Calculations on LiScTe2 (P-3m1, No. 164) with HSE06 yield a Debye characteristic temperature from elastic data of 253.8 K.
Calculations on NaLaAuAs (F-43m, No. 216) with WC yield a direction-averaged hole mass m_h (harmonic mean) of 0.631 m_e.
With HSE06, we obtain for TaMoN2 (P321, No. 150) a V/N of 10.9 Å3/atom.
Calculations on Ru3Rh2Pt (P3m1, No. 156) with vdW-DF-C09 yield a mean density of states in a window of roughly ±0.2 eV centred on E_F of 1.142 states/eV per atom.
With r²SCAN, we obtain for In3Ga2P2Sb3 (C2, No. 5) (-1.6% (010) biaxial strain) a ΔE vs. the undeformed cell of 4.036 meV/atom and a mean in-plane normal stress in the tension-positive convention of -1.443 GPa.
With r2SCAN+D3(BJ), we obtain for tin disulfide (R-3m, No. 166) (+3% uniaxial deformation along [1-100]) a V/N of 23.3 Å3/atom.
Calculations on CaMgRh2N2 (Fmmm, No. 69) with PET-MAD-S 1.6 (machine-learned potential) yield a bulk modulus B_0 of 142 GPa.
Calculations on Y6Ge3Se2S (C2/m, No. 12) with r²SCAN yield a ΔH_f of -1.67 eV per atom.
Calculations on BaAl2Se4 (I4/m, No. 87) with PBEsol yield a C33 of 62.22 GPa, a C44 of 5.59 GPa, a ν_H of 0.304, a longitudinal wave velocity of the polycrystalline aggregate of 2.785 km s⁻¹, a polycrystalline transverse sound velocity of 1.478 km s⁻¹ and a Debye characteristic temperature from elastic data of 163.4 K.
With r²SCAN, we obtain for YSH (P63/mmc, No. 194) (lattice fixed to that of YSeH) a theoretical smallest direct gap of 2.627 eV.
Calculations on ScMnAsO (P4/nmm, No. 129) (+0.5% (001) biaxial strain) with HSE06 (remark: without LO-TO splitting) yield a highest optical phonon frequency at Γ of 483 cm-1.
With PBEsol, we obtain for NaCoF6 (R-3, No. 148) a polycrystalline shear modulus in the Voigt-Reuss-Hill approximation of 6.48 GPa, a Young's modulus (Voigt–Reuss–Hill average) of 16.04 GPa, a C11 of 16.94 GPa, a C12 of 2.40 GPa, a C13 of 8.62 GPa and a C33 of 24.25 GPa.